Calculated properties

boron nitride (F-43m), pair made of the H interstitial and Be at the B position, charge -1, spin 1/2, about C3v symmetry, nucleus: N with 3 B at 1.51 to 1.54 Å and 1 Be at 1.68 Å, 1.84 Å from the atom with the most spin, mean of 3 alike by PBEsol on HSE06 geometries (remark: this charge is never the stable one) => isotropic hyperfine parameter A_iso of ¹⁴N 23.9 MHz, dipolar hyperfine coupling T of ¹⁴N (A∥ = A_iso + 2T) 3.10 MHz, quadrupolar coupling constant C_Q for nitrogen-14 -1.72 MHz, N↑ − N↓ in the atom's Voronoi cell 0.057 electrons
O-site vacancy in 14:1 In:W amorphous oxide (cation atomic ratio), mean across sites by r2SCAN meta-GGA (remark: a learned potential made the glass; not checked against measurements) => E_m,min for one vacancy hop, q = +2 0.59 eV
wurtzite aluminum nitride (P6_3mc), Au at the Al position, μ_tot(q = -1) = 1 μB, μ_tot(q = -2) = 0 μB by HISS => total mass-weighted distortion ΔQ (-1/-2) 2.88 amu^½ Å, largest atom displacement on changing charge state, -1/-2 0.24 Å
P-4m2 phase of Si3Ge with vanadium substituted for 2.08% of its silicon atoms (7.5×10²⁰ dopants per cm³), ordered alloy, charge-neutral dopants repeated periodically, Si_2Ge_2-coordinated site, cell at the pristine-host r2SCAN lattice, site symmetry mm2 (C2v), spin-orbit omitted by r2SCAN meta-GGA (remark: not checked against measurements; another form is close in energy, and other methods may prefer it) => V contribution to the conduction band minimum 1.3 %, difference in conduction band edge energy between spin channels (minority minus majority) 0.002 eV
Ni2Si (Pnma), interstitial Br, most stable site, Br takes a site of Si and pushes that atom out, Br next to 9 Ni and 1 Si, host Si/Ni displaced off the lattice sites by r2SCAN meta-GGA => smallest ħω of the three localized Br modes in a rigid host lattice 15 meV, Br LVM energy (middle of 3 modes, fixed host) 19 meV, highest vibrational mode energy ħω of Br (host atoms fixed) 25 meV
quartz (silica) (P3_221), pair made of S at the O position and Mg at the Si position, charge -1, spin 1/2, about C1 symmetry, nucleus: Mg with 3 O at 1.83 to 1.89 Å and 1 S at 2.53 Å, part of the defect, 2.53 Å from the atom with the most spin by HSE06 hybrid DFT (remark: the isotropic part lacks core polarization) => ²⁵Mg principal hyperfine coupling constant of smallest magnitude 1.05 MHz, ²⁵Mg A-tensor eigenvalue ranked second by absolute value 1.35 MHz, largest-magnitude principal value of the ²⁵Mg hyperfine tensor 1.44 MHz
ordered Hf0.5Zr0.5O2 (Pc), pair made of N at the O position and Al at the Zr position, polar orthorhombic phase, Hf and Zr in alternate (001) planes, charge +1, spin 1/2, on the O site with 1 Hf and 2 Zr at a mean 2.11 Å, about C1 symmetry, nucleus: N with 1 O at 1.41 Å, 1 Al at 1.93 Å and 1 Hf at 2.34 Å, part of the defect and with the most spin by r2SCAN on HSE06 geometries (remark: in a test radical the isotropic part was over 25% off the all-electron value) => isotropic hyperfine parameter A_iso of ¹⁴N 59.5 MHz, dipolar hyperfine coupling T of ¹⁴N (A∥ = A_iso + 2T) 42.5 MHz
gaseous Lu(OH)3, name: trihydroxolutetium by binary-encounter-Bethe (BEB) theory on G0W0 levels//ωB97X-D3(BJ) (remark: not checked against measurements) => total electron impact ionisation cross-section at 12 eV 0.355 Å², total electron impact ionisation cross-section at 15 eV 1.56 Å², total electron impact ionisation cross-section at 20 eV 3.51 Å², total electron impact ionisation cross-section at 30 eV 6.11 Å², total electron impact ionisation cross-section at 50 eV 8.78 Å², total electron impact ionisation cross-section at 70 eV 9.80 Å²
amorphous Ga-Zn-O with Ga:Zn = 2:1, O atom (bonded to 1 Ga and 2 Zn; 3.06 Å from the defect) at an O vacancy holding one H (charge +1; as H on metal; the missing O was bonded to 2 Ga and 1 Zn; nearest metals Ga at 1.9 Å, Zn at 2.0 Å, Ga at 2.5 Å, Ga at 2.5 Å and Zn at 3.5 Å) by HSE06 on r2SCAN geometries (remark: such values missed their lab check; a learned potential made the glass; includes a lasting rearrangement of the glass) => C_Q(¹⁷O) 5.23 MHz
the aqueous cleavage of the Si-Si bond of SiH(OSiH3)(SiH3)-SiH3 (a cluster model of silicon's native oxide) by HF with H3O⁺, 3 further explicit waters, etchant at 1 mol/L, its parts already together, direct path with no adduct by ωB97M-V/C-PCM//B3LYP-D4 (remark: this method missed its lab check; the change with temperature is unreliable) => decadic logarithm of the Eyring–Polanyi rate per bond in s⁻¹ at 80 °C with the pre-formed etchant complex at 1 mol dm⁻³ -12.2
fluorite calcium fluoride, pair made of a F interstitial and Na at the Ca position, lowest-energy structure taken separately for each charge by DD-r2SCAN (remark: the supercell may bias an open shell's anisotropy; not checked against measurements) => minimum dE_f/dε over defect orientations for biaxial tensile strain in the (001) plane, q = +1, E_F at the VBM -145 meV/%, maximum dE_f/dε over defect orientations for biaxial tensile strain in the (001) plane, q = +1, E_F at the VBM -119 meV/%, dE_f/dε for uniaxial stress ∥ [110] (ε > 0 in tension, q = +1, E_F = E_VBM, min. over orientations) -45 meV/%, maximum strain derivative of the defect formation energy over orientations, uniaxial tension along [110], charge state +1, Fermi level at the VBM -20 meV/%
zinc-blende gallium phosphide (F-43m), Ru at the Ga position, charge state +1, free-carrier scattering neglected by PBEsol (partly with r2SCAN force constants) + T-matrix and Boltzmann transport (remark: the same calculation in r2SCAN missed its lab check on dopants that give free carriers; the defect's scattering is probably a little low; from a small supercell, whose images affect the defect strongly) => defect concentration for a 10% reduction in lattice thermal conductivity at 300 K 2.3e+19 per cm³, defect concentration for a 50% reduction in lattice thermal conductivity at 300 K 3.3e+20 per cm³
β-gallium oxide (C2/m), pair made of a Ga interstitial and S at the O position, +3 charge state, on the gallium site coordinated by 4 O at 1.84 to 1.87 Å and the oxygen site coordinated by 3 Ga at 1.84 to 1.94 Å by r2SCAN meta-GGA (remark: such values missed their lab check, which had only other elements) => initial-state Ga 2p core-level binding energy shift relative to the pristine crystal for an atom 6.4 Å from the defect center 1.04 eV
ordered In0.5Al0.5P (P-4m2), Fe at the In position by r2SCAN meta-GGA => d_min(Fe–P), q = 0 2.37 Å, displacement of Fe from the lattice site in charge state 0 0.01 Å, d_min(Fe–P), q = -1 2.36 Å, displacement of Fe from the lattice site in charge state -1 0.01 Å
diamond-cubic germanium (Fd-3m), pair made of a single vacancy and Ga at a substitutional site, at the measured lattice, charge -3, atom: Ge with 1 Ga at 2.42 Å and 3 Ge at 2.44 to 2.47 Å, 2.4 Å from the defect by r2SCAN ΔSCF (remark: such values missed their lab check; one k-point can split like atoms by about 0.3 eV) => Ge 2p core-level binding energy shift from the defect-free crystal -0.73 eV, initial-state contribution to the Ge 2p core-level shift relative to the perfect crystal -0.69 eV, ΔE_B(Ge 2p) due to final-state effects (vs. the pristine host) -0.04 eV
antipolar Pbca phase of HfO2 with Be substituted on 3.12% of the cation sites and 1.56% of the O sites vacant for charge compensation, in-plane cell vectors of the polar phase's (111) plane scaled by +2% biaxial strain, own orientation of lowest energy, one special quasi-random Hf31BeO63 cell by HSE06 on r2SCAN+rVV10 geometries (remark: not checked against measurements) => computed band gap E_g (counting any defect levels) 5.39 eV
CH3NCCH on Al/Cu-terminated θ-CuAl2(101) by rev-vdW-DF2 => net Bader charge of the adsorbate -2.35 e, adsorbate-induced work function change, one adsorbate per 1.41 nm² -0.41 eV, harmonic ν_max of the adsorbate 3018 cm-1
an intermediate of the gas-phase ligand exchange RhCl3 + Ga(CH3)3 → Rh(CH3)Cl2 + Ga(CH3)2Cl, singlet, with both the old and the new bonds by ωB97X-D3(BJ) => scissile Rh–Cl bond distance 2.26 Å, Mayer bond order (MBO) of the Rh–Cl bond cleaved during the reaction 0.87, scissile Ga–C bond distance 2.17 Å, Mayer bond order (MBO) of the Ga–C bond cleaved during the reaction 0.48, separation of the rhodium and carbon atoms between which the reaction forms a bond 2.22 Å, Mayer bond order (MBO) of the Rh–C bond created during the reaction 0.63
monoclinic zirconia (P2_1/c), pair made of Sr at the Zr position and Nb at the Zr position, charge 0, spin 1/2, about C1 symmetry, nucleus: Zr with 7 O at 2.04 to 2.32 Å, 3.91 Å from the atom with the most spin by PBEsol on HSE06 geometries (remark: this charge is never the stable one) => N↑ − N↓ in the atom's Voronoi cell 0.007 electrons
cubic scandium oxide, diffusion of interstitial Al, path: the lowest for long-range travel, charge +3 by HSE06 hybrid DFT (remark: not checked against measurements) => barrier height for migration 1.79 eV
reaction Ni(cyclo[C(CHCH3)CHCHCHCH])(EtCp)* → Ni(EtCp)* + cyclo[C(CHCH3)CHCHCHCH]* on Ni/Si-terminated NiSi(010) (axes b < a < c) by r2SCAN+rVV10//rev-vdW-DF2 (remark: this method puts whole depositions too far uphill; an adsorbate's ring lies on the surface, and has nearly left its metal) => reaction energy with each species adsorbed separately -1.77 eV
amorphous In-Ga-Zn oxide (In:Ga:Zn = 2:1:2), O atom (bonded to 2 In, 1 Ga and 1 Zn; 3.07 Å from the defect) at interstitial H (charge -1; as a hydroxyl; nearest metals In at 2.7 Å, Zn at 2.7 Å, Zn at 2.7 Å, Ga at 2.9 Å and Zn at 3.0 Å) by r2SCAN meta-GGA (remark: not checked against measurements; a learned potential made the glass; metals trap two of the electrons, and in HSE06 such forms are almost never as stable as charge +1; includes a lasting rearrangement of the glass; without the cell's charged background, about 0.2 eV higher per unit of positive charge; with the core hole its sign may differ) => initial-state O 1s core-level binding energy shift relative to the O average in the defect-free film -0.04 eV, defect-induced initial-state shift in the O 1s binding energy of the same atom 0.15 eV
orthorhombic Hf0.5Zr0.5O2(100) film on an amorphous SiO2 substrate, O atom (bonded to 1 Si at 1.60 Å and 1 Hf at 2.00 Å with an angle of 127°; 2.9 Å from the defect's centre; 1.2 Å into the amorphous SiO2 from the interface) at an O vacancy with added N (charge -1; 0.8 Å into the orthorhombic Hf0.5Zr0.5O2 from the interface) in a stack by r2SCAN ΔSCF on HSE06 geometries (remark: atoms' shifts narrowly missed their lab check; one small model of the interface; the alloy is an ordered stand-in) => ΔBE (O 1s, same atom, with defect minus without) -0.28 eV
reaction [Ge(OH)6]²⁻ + C7H6O3 ⇌ [Ge(C7H4O3)(OH)4]²⁻ + 2 H2O in aqueous solution, ligand, in any protonation state: salicylate by ωB97M-V/SMD//B3LYP-D4 with no outer waters (remark: not checked against measurements, and ωB97M-V/SMD's mean absolute error on binding constants is 9.3 log units) => base-10 logarithm of the equilibrium constant at 25 °C 13.7, standard Gibbs free energy change for the reaction at 25 °C -77.9 kJ/mol